crystal; symmetry; system; functional; remark; result
Ta2N; P-3m1; randomly placed Cl atoms on N sites, 12.1 per 100 lattice sites, or 36% of the N sites; PBEsol; "the lattice partly rebuilt itself on relaxing; a cell changed shape, which a film might not allow; not fully relaxed"; "shortest distance from Cl to the nearest Cl 2.57 Å; shortest distance from Cl to the nearest N 2.57 Å; shortest distance from Cl to the nearest Ta 2.33 Å; shortest distance from N to the nearest N 2.81 Å; shortest distance from N to the nearest Ta 1.99 Å; shortest distance from Ta to the nearest Ta 2.55 Å"
Cu; Fm-3m, no. 225; chlorine atoms randomly occupying copper lattice sites, 2.9 defects per 100 lattice sites; PBEsol; -; "shortest distance from Cl to the nearest Cl 2.85 Å; shortest distance from Cl to the nearest Cu 2.27 Å; shortest distance from Cu to the nearest Cu 2.35 Å"